{"formula": "amorphous Co75Y25", "xc": "r²SCAN", "remark": "a learned potential made the glass; this method failed its lab check", "lattice thermal conductivity κL at 300 K [W/m·K]": 0.63}
{"formula": "a-Fe₇₈B₁₃Ta₉", "xc": "r²SCAN", "remark": "a learned potential made the glass; this method failed its lab check", "lattice thermal conductivity κL at 300 K [W/m·K]": 0.75}
{"formula": "a-Co₇₄Zr₁₄Fe₁₂", "xc": "r²SCAN", "remark": "a learned potential made the glass; some cells are partly ordered; this method failed its lab check", "lattice thermal conductivity κL at 300 K [W/m·K]": 0.85}
{"formula": "a-Fe₆₂B₂₆Mo₁₂", "xc": "r²SCAN", "remark": "a learned potential made the glass; this method failed its lab check", "lattice thermal conductivity κL at 300 K [W/m·K]": 0.81}
{"formula": "a-Fe₆₆P₂₂B₁₂", "xc": "r²SCAN", "remark": "a learned potential made the glass; this method failed its lab check", "lattice thermal conductivity κL at 300 K [W/m·K]": 0.77}
{"formula": "amorphous Fe60Co20B20", "xc": "r²SCAN", "remark": "a learned potential made the glass; this method failed its lab check", "lattice thermal conductivity κL at 300 K [W/m·K]": 0.94}
{"formula": "a-Fe₅₉Zr₁₇Si₁₅Ta₉", "xc": "r²SCAN", "remark": "a learned potential made the glass; some cells are partly ordered; this method failed its lab check", "lattice thermal conductivity κL at 300 K [W/m·K]": 0.60}
{"formula": "a-Co₈₃Nb₆Ta₆Zr₅", "xc": "r²SCAN", "remark": "a learned potential made the glass; this method failed its lab check", "lattice thermal conductivity κL at 300 K [W/m·K]": 0.79}